When the reaction Al(CH3)I* → Al(CH3)* + I* on Mo(110) is calculated with r²SCAN+rVV10//rev-vdW-DF2 (remark: the same calculation in rev-vdW-DF2 missed its lab check; an adsorbate has partly split; a pose with a barely broken bond is lower; an earlier saddle may be higher), the activation barrier from the adsorbed reactant is 0.01 eV.
When the reaction Ru(EtCp)(dmpd)* → Ru(dmpd)* + (EtCp)* on Ru(10-15) (dmpd: 2,4-dimethylpentadienyl) is calculated with RPBE//rev-vdW-DF2 (remark: DFT didn't follow the whole path; an earlier saddle may be higher), the activation barrier from the adsorbed reactant is 0.44 eV and the energy of the transition state relative to the gas-phase reactant is -1.10 eV.
When the step c-[CH(O)CHCH$_{2}$CH$_{2}$CHCH](ad) → chd(ad) + O(ad) on the (211) facet of Rh (chd: 1,3-cyclohexadiene) is calculated with optB88-vdW//rev-vdW-DF2 (remark: the same calculation in rev-vdW-DF2 missed its lab check), the activation barrier from the adsorbed reactant is 0.40 eV.